Simulation summary

Si dangling bond (backed by three N) with added Cl near the interface of SiO2 on Si3N4 (model 2), 2.3 Å into the a-Si3N4 from interface 1; r²SCAN (remark: one site in one model; shallow levels aren't counted; a lower structure may be missing); stable charge q between the valence and conduction band edges of a-Si3N4: 0.00 e